TASK predicts that V_Si near the fully strained Si$_{0.75}$Ge$_{0.25}$/Si(001) heterointerface (3.4 Å deep in Si$_{0.75}$Ge$_{0.25}$, measured from interface 1) (remark: one site in one model; shallow levels aren't counted; a nearby site is lower; a lower state of another sort isn't counted) has a lowest-energy charge state with the Fermi level at the Si$_{0.75}$Ge$_{0.25}$ valence band edge of 0.00 e and a q(E$_F$ = E$_{CBM}$), Si$_{0.75}$Ge$_{0.25}$ of -2 e. TASK predicts that a Ge vacancy near the interface of HfO2/SiO2 on Si0.75Ge0.25(001) strained to Si (7.3 Å into the Si0.75Ge0.25 from interface 4, the lower (001) face of Si0.75Ge0.25 against SiO2, at a site bonded to 1 Ge + 3 Si) (remark: one site in one model; shallow levels aren't counted; the defect moves or rebonds away from this site) has a lowest-energy charge state with the Fermi level at the Si$_{0.75}$Ge$_{0.25}$ valence band edge of 0.00 e and a q(E$_F$ = E$_{CBM}$), Si$_{0.75}$Ge$_{0.25}$ of -2 e.